DFT results

PET-MAD-S 1.6+D3(BJ) (machine-learned potential) gives a 2D slab of ordered InSe0.5S0.5 in R3m, no. 160 (1L nanosheet) an enthalpy of formation of -0.6 eV/atom. HSE06 gives B substituting for C in LiC in Immm (1 in 16) a theoretical occupied-unoccupied gap of 2.194 eV, a total magnetic moment per cell of 1 μB and a highest spin moment of any atom of 0.375 μB. PBE gives LiAg2 in P-3m1 a lowest q = 0 optical phonon frequency ν_opt (minus sign if imaginary) of 52.85 1/cm. PBEsol gives a 2D slab of Pb2SO (remark: doubtful: the cell and its end members may not have kept one structure) an alloy formation energy referenced to the corresponding PbO and PbS sheets of 281.2 meV/atom. PBE predicts that ordered Hf0.5Zr0.5N (001) in Pmmn, no. 59 (11.0 Å thick film) has an electronic DOS in a window of about ±0.2 eV centered on the Fermi energy of 0.358 states/eV per atom. PBEsol predicts that VPd3Ni2Si2Ge in Pm, no. 6 has an atomic volume of 13 Å3/atom. PBE+D4 predicts that InP in I-4m2, no. 119 (at a (001) biaxial strain of -1.5%) has a theoretical largest spacing between adjacent energy levels near the Fermi level of 0.439 eV and a theoretical occupied-unoccupied gap of 0.439 eV. Experimentally, unstrained InP (phase not stated) has a band gap of 1.37 eV (4 K, direct). SCAN gives B1 YN (110) (5.1 Å thick film) (remark: doubtful: it includes the strain energy of another functional's geometry) an E_surf of 2.8 J/m^2. r2SCAN gives Ta2WCo9 in R3m, no. 160 a theoretical bandgap of 0.0 eV. EAM (force field) predicts that the (110) surface of L10 NiPt in P4/mmm (13.3 Å film) has an E_surf of 2.5 J/m^2. PBEsol gives a 2D slab of W2MoS4Se2 a theoretical largest spacing between adjacent energy levels near the Fermi level of 1.772 eV and a theoretical occupied-unoccupied gap of 1.772 eV. r2SCAN predicts that HfN in P6_3/mmc, no. 194 (remark: doubtful) has a mean magnitude of the group velocity on the Fermi surface of 5.087 10⁵ m/s.